Computed values

DFT (r2SCAN) predicts that Si13C14P (#146) has a mass per unit volume of 3.27 g/cc, a formation energy ΔEcp relative to the most competing phases of 39 meV/atom, a cohesive energy of 6.33 eV/atom and a density of states at the Fermi energy of 0.06 per eV per atom.

r2SCAN+U predicts that PbBiMnO4 (P21) has a mass per unit volume of 7.87 g/cc and a formation energy ΔEcp relative to the most competing phases of 12 meV/atom.

r2SCAN+rVV10 gives alpha-germanium monosulfide a mass per unit volume of 4.12 g/cc, a formation energy ΔEcp relative to the most competing phases of 20 meV/atom and a cohesive energy of 3.85 eV/atom. Experimentally, it has a density of 4.24 g/cm³ (single crystal, 298 K) and a cohesive energy of 715 kJ/mol, or 3.71 eV per atom (heats of formation).

DFT (r2SCAN) predicts that Li2ZrN2 (P-3m1) has a mass per unit volume of 4.37 g/cc, a formation energy ΔEcp relative to the most competing phases of -114 meV/atom and a cohesive energy of 5.00 eV/atom.

DFT (r2SCAN) predicts that Sr4Ga10Ge13 (#217) has a mass per unit volume of 5.47 g/cc, a formation energy ΔEcp relative to the most competing phases of 14 meV/atom, a cohesive energy of 3.50 eV/atom and a density of states at the Fermi energy of 0.47 per eV per atom.

DFT (r2SCAN) predicts that K3V5O14 (potassium pentavanadate) (#157) has a mass per unit volume of 3.02 g/cc, a formation energy ΔEcp relative to the most competing phases of -12 meV/atom and a cohesive energy of 5.53 eV/atom.

DFT (r2SCAN) gives Ag2In4Se7 (#5) a mass per unit volume of 5.48 g/cc, a formation energy ΔEcp relative to the most competing phases of 12 meV/atom and a cohesive energy of 3.13 eV/atom.

vdW-DF-cx predicts that BiS (bismuth monosulfide) (#164) has a mass per unit volume of 7.47 g/cc, a formation energy ΔEcp relative to the most competing phases of 32 meV/atom and a density of states at the Fermi energy of 0.08 per eV per atom. Experimentally, BiS (phase not stated) has a density of 7.7 g/cm³.

r2SCAN+rVV10 predicts that IrPdIn2 (#123) has a mass per unit volume of 13.00 g/cc, a cohesive energy of 4.71 eV/atom and a density of states at the Fermi energy of 0.212 per eV per atom.

hybrid DFT (HSE06) gives LaNdO2Te (#107) a mass per unit volume of 6.76 g/cc and a formation energy ΔEcp relative to the most competing phases of 1 meV/atom.

DFT-PBEsol predicts that NaBa2C6S2 (P-3m1) has a mass per unit volume of 3.70 g/cc, a formation energy ΔEcp relative to the most competing phases of 58 meV/atom and a density of states at the Fermi energy of 0.15 per eV per atom.

DFT (r2SCAN) predicts that ordered Hg0.5Cd0.5I2 (#82) has a mass per unit volume of 5.23 g/cc, a formation energy ΔEcp relative to the most competing phases of 4 meV/atom and a cohesive energy of 1.63 eV/atom.